First-principles data

the aqueous equilibrium [In(H2O)6]³⁺ + C2H3O2⁻ ⇌ [In(C2H3O2)(H2O)5]²⁺ + H2O, ligand, in any protonation state: acetate / LC-ωPBE-D3(BJ)/SMD//B3LYP-D4 with no outer waters (remark: the same calculation in ωB97M-V/SMD missed its lab check; the method's mean absolute error on like measurements is 8.8 log units) / log stability constant (log₁₀ K) at 25 °C: 12.6